Calculated properties

solid Ti(C4H10Se)2Cl4 (C4H10Se has SMILES CC[Se]CC), molecular solid, P21/c, 4 f.u. per primitive cell; r2SCAN-D4//rev-vdW-DF2 (remark: the same calculation in rev-vdW-DF2 missed its lab check on differences between like compounds); sublimation enthalpy at 298 K: 115.0 kJ/mol
solid-to-gas transition 2 VF$_5$ → V$_2$F$_{10}$, chain structure, space group Pnma, 8 formula units per primitive cell; rev-vdW-DF2 (remark: this method missed its lab check on differences between like compounds; this functional's sublimation energies depend on the pseudopotentials); sublimation enthalpy at 298 K: 56.6 kJ/mol
solid Ca(C14H23)2(thf) (C14H23 has SMILES CC(C)c1cc(C(C)C)c(C(C)C)[cH-]1), hypothetical molecular crystal built by substitution into the Sr analogue's structure, C2/c, 2 f.u. per primitive cell; r2SCAN-D4//rev-vdW-DF2 (remark: the same calculation in rev-vdW-DF2 missed its lab check on differences between like compounds); sublimation enthalpy at 298 K: 148.0 kJ/mol